Simulation summary

At the ωB97M-V//r2SCAN+rVV10 level, Ru(EtCp)2 adsorbed on bare bixbyite Y2O3(111) (not dissociated, surface concentration 0.52E14 cm-2) (remark: not checked against measurements) shows an E_ads (negative for stable adsorption) of -1.48 eV.
According to PBE0-D3(BJ), the gas-phase reaction PdMe2(tmeda) → PdMe(tmeda) + Me (tmeda: tetramethylethylenediamine) (remark: not checked against measurements) has a bond dissociation enthalpy at 298 K of 251.0 kJ/mol and a ΔS(298 K, 1 bar) for the reaction of 182 J/(mol K).
According to HSE06 on r2SCAN+rVV10 geometries, wurtzite AlN with Li on 4.17% of the cation sites and Ti on 8.33% of the cation sites (stress-free, one quasi-random Al42Ti4Li2N48 cell, uniform polarization reversal through the layered hexagonal structure) (remark: not checked against measurements) has a barrier height for polarization switching of 149.5 meV per formula unit.
At the r2SCAN+rVV10 level, Hf(MeCp)2Me(OMe) adsorbed on Ru(0001), with a full layer of H in fcc hollows (not dissociated, surface concentration 0.63E14 cm-2) shows a shortest adsorbate-surface H(ads)···Ru(surf) contact (non-bonded) of 2.76 Å, a maximum change in Hf–C bond length upon adsorption of 0.011 Å and a maximum change in Hf–O bond length upon adsorption of 0.010 Å.
According to r2SCAN meta-GGA, an In atom (bonded to 6 O; 3.02 Å from the defect) at interstitial H (charge +1; as a hydroxyl; nearest metals In at 2.5 Å, In at 2.6 Å, In at 2.7 Å, In at 2.7 Å and In at 3.0 Å) in amorphous In-Ga-Zn oxide (In:Ga:Zn = 5:1:3) (remark: such values missed their lab check, which had only other elements; a learned potential made the glass) has a quadrupole coupling constant C_Q of ¹¹⁵In of 118 MHz and a quadrupole asymmetry parameter η of 0.78.
At the r2SCAN+rVV10 level, the reaction O-H* + Ta(NMe2)5 → O-Ta(NMe2)4* + HNMe2 (Ta(NMe2)5 = pentakis(dimethylamido)tantalum) at a full inhibitor layer of acetic acid (bound by AcOH + OH* → C2H3O2* + H2O; 0.7 per nm²) on methylated a-SiO2 (SiOCH model) with 2.8 Si-CH3 and 1.4 OH per nm² (1.45 nm² supercell) (remark: not checked against measurements; one patch of a glass that a learned potential made; the slab may have a lower form) shows a transition-state level, with the zero of energy at the separated reactants of 0.30 eV, a transition-state energy relative to the adsorbed state of 0.94 eV, a change in transition-state energy on inhibition, inhibited minus uninhibited, most favourable site on each surface of 1.18 eV, an adsorbed-product state energy with respect to the isolated reactants of -1.06 eV and an overall reaction energy, separated reactants to separated products of -0.75 eV.
At the r2SCAN with spin–orbit coupling + Boltzmann transport with a constant relaxation time level, TaGa3 in I4/mmm (r2SCAN structure) (remark: the same calculation in r2SCAN missed its lab check on Hall coefficients for a constant mean free path; the mean Hall coefficient's sign depends on the scattering that is assumed) shows an ordinary Hall coefficient for B ∥ a and ωcτ ≪ 1 at 295 K (RH < 0 for electrons) of -35.7 ×10⁻¹⁰ m³/C, a low-field ordinary Hall coefficient RH at 295 K for B ∥ c of 54.2 ×10⁻¹⁰ m³/C and a directional mean of the ordinary Hall coefficient for ωcτ ≪ 1 at 295 K (RH < 0 for electrons) of -5.71 ×10⁻¹⁰ m³/C.
At the RPBE level, diffusion of the Al vacancy along the coincidence interface of RuAl(110) with Ti(0001) (matched at 10:18 surface cells, rotated by 5.3°, Ti strained by -2.2% and -4.2%) (remark: the same calculation in r2SCAN missed its lab check; an idealized interface; metastable, as the host can rebuild around the defect; not relaxed in its magnetic state) shows a migration barrier along the easiest direction, referenced to bulk of -0.06 eV and a migration barrier in the easiest direction minus the bulk's, plus the segregation energy of -0.85 eV.
At the r2SCAN+rVV10 level, an oxygen-on-selenium substitution in 2H-WSe2 in P63/mmc shows a Bader charge of the O atom in charge state 0 of -1.14 e.
According to r2SCAN on r2SCAN+rVV10 geometries, an O atom (bonded to N) of gaseous tricarbonyl(nitrosyl)cobalt (Co(CO)3(NO)) (gas phase, single molecule) has a ground-state QTAIM charge of O of -0.48 e and a final-state Bader charge of O, including the core-hole charge of -0.38 e.
According to r2SCAN + a Boltzmann size-effect model, YAu2 in I4/mmm ((101) top surface, current in that plane and perpendicular to [010], single crystal with fully diffuse surfaces) (remark: not checked against measurements; its bulk resistivity comes from a calculation that missed its lab check) has a resistivity at 295 K for a film thickness of 5 nm of 22.3 μΩ·cm, a resistivity at 295 K for a film thickness of 10 nm of 16.1 μΩ·cm and a resistivity at 295 K for a film thickness of 20 nm of 12.8 μΩ·cm.
According to rev-vdW-DF2, SiF2I2* → SiF2I* + I* on the Si-terminated CoSi2(111) surface (remark: this method missed its lab check) has a barrier height from the adsorbed reactant to the transition state of 0.40 eV and an apparent activation energy relative to the gas-phase reactant of -0.07 eV.
At the r2SCAN meta-GGA level, substitutional Al on the Ti site in the TiN(111)/m-HfO2(001)/TiN(111) metal–insulator–metal stack (6.3×10¹³ cm⁻² in the electrode's outermost atomic plane at interface 1, on a site with bonds to 1 Hf, 3 N and 1 O) (remark: one site in one model; only its sign was checked against measurements) shows a ΔΦe, positive for increasing effective work function of -0.01 eV.
At the HSE06-D3(BJ)//r2SCAN+rVV10 level, the reaction O-H* + TiCl4 → O-TiCl3* + HCl (first ligand exchange) on hydroxylated β-Ga2O3(010), with 5.8 terminal OH and 5.8 bridging OH per nm² (1.37 nm² cell) (remark: r2SCAN+rVV10 missed its lab check on barriers; other bonds change too) shows an activation barrier relative to an intermediate of 0.72 eV, a ΔE‡ measured from the infinitely separated reactants of -1.42 eV, a reverse barrier relative to an intermediate state of 0.84 eV and an overall kinetic barrier for reaction and desorption (largest cumulative climb between any state and a later one) of 1.15 eV.
According to ωB97M-V/SMD//B3LYP-D4, the Si–O bond-breaking reaction with two HF in aqueous etching of SiO2, modeled by the Si(OSiH3)3-OH cluster (with 3 extra water molecules treated explicitly, 1 mol L⁻¹ preassembled etchant, via an associative pathway) (remark: this method missed its lab check) has an in vacuo electronic energy contribution to the free energy of activation at 25 °C of -8.2 kJ/mol, a contribution of implicit solvation to the free energy of activation at 25 °C of -7.2 kJ/mol, a ZPE part of the Gibbs barrier (25 °C) of 16.0 kJ/mol, a thermal enthalpy correction to ΔG‡ (excluding ZPE) at 25 °C of -4.9 kJ/mol and an entropic barrier −TΔS‡ at 25 °C of 69.5 kJ/mol.
At the r2SCAN ΔSCF on r2SCAN+rVV10 geometries level, an O atom (bonded to H and C, and to Ir of the surface; donating an H bond to O) of intact adsorbed EtOH on Ir(111) surface with a 1/4 ML (2×2) oxygen overlayer in fcc hollow sites (surface concentration Γ = 0.98 nm⁻²) shows an EB(O 1s) (EF = 0, calibrated to one experimental line) of 532.67 eV.
According to PBE0-D3(BJ)//ωB97X-D3(BJ), the gas-phase dissociative ionization e⁻ + SeMe(NHMe) → SeMe⁺ + NHMe + 2 e⁻ (remark: not checked against measurements) has a thermochemical onset at 0 K of 10.96 eV.
At the r2SCAN+rVV10 level, the reaction Al-O + H2O → Al-OH + H-O of one molecule with one Al-O bond in Al3O3N in non-crystalline form (at one 1.84 Å bond picked as typical, with the attacked Al bonded to 3 O and 1 N, and the leaving O to 3 Al at angles of 112° and 141° to the bond, in the product) (remark: a learned potential made the glass; other bonds change too; the molecule falls apart with no barrier) shows an Al–O distance (attacked atom to leaving atom) of 3.06 Å, an interatomic distance from the attacked Al center to the O of the reacting molecule of 1.85 Å, an O–H distance (O from the molecule, H the transferred atom) of 1.53 Å and a distance between the leaving O and the transferred H of 0.99 Å.
According to r2SCAN+rVV10, Yb-substituted GaN in the rocksalt structure (Yb cation-site fraction 25%) (fully relaxed, single Ga36Yb12N48 SQS) has a mean net Bader charge of Ga of 1.67 e, a mean net Bader charge of Yb of 1.98 e and a mean net Bader charge of N of -1.74 e.
At the B2GP-PLYP-D3(BJ)//ωB97X-D3(BJ) level, the gas-phase dissociation dmbd → CH3CCH2 + CH3CCH2 (parent molecule: 2,3-dimethyl-1,3-butadiene) (remark: not checked against measurements) shows a BDE at 0 K of 4.59 eV.
According to optB88-vdW//r2SCAN+rVV10, the reaction APTES → SiC9H23NO3* (in which the surface's N-Si bond parts; APTES = (3-aminopropyl)triethoxysilane) on amorphous Si3N4, surface groups: 4.3 NH2/nm² + 4.3 NH/nm² (1.16 nm² supercell) (remark: not checked against measurements; its edge-sharing tetrahedra may be unusually reactive; one patch of a glass that a learned potential made; other bonds change too; the slab has a lower form) has an adsorbed-product state energy with respect to the isolated reactants (with annealing of the surface) of -1.79 eV.
According to r2SCAN meta-GGA, an In atom (bonded to 6 O; to 5 O without the defect; 2.92 Å from the defect) at interstitial H (charge -1; as a hydroxyl; nearest metals Ga at 2.4 Å, Ga at 2.5 Å, In at 2.6 Å, Ga at 2.7 Å and In at 2.9 Å) in a-In–Ga–Zn–O with cation ratio In:Ga:Zn = 1:4:1 (remark: not checked against measurements; a learned potential made the glass; metals trap two of the electrons, and in HSE06 such forms are almost never as stable as charge +1; includes a lasting rearrangement of the glass; without the cell's charged background, about 0.2 eV higher per unit of positive charge; with the core hole its sign may differ) has an initial-state chemical shift of the In 1s binding energy from its mean in the defect-free film of -0.19 eV and an initial-state chemical shift of the In 1s XPS binding energy from the same atom's defect-free value of 0.07 eV.
According to r2SCAN with HSE06 band edges, Zr on Cu's site in Cu2O in Pn-3m (remark: an unsure finite-size correction) has an E_ZPL (electron capture, initial charge +3) of 1.38 eV, a relaxation energy for electron capture in charge state +3 of 0.01 eV and an emission bandwidth at room temperature for electron capture by a center of charge +3 of 0.06 eV.
At the CCSD(T)//ωB97X-D3(BJ) level, the electron-attachment-induced cleavage of vapor-phase W(O)H into neutral WO and the atomic hydrogen anion (remark: not checked against measurements; some of this molecule's thresholds have a large triples correction; a ground state's spin is unsure) shows a thermochemical onset at 0 K of 1.85 eV.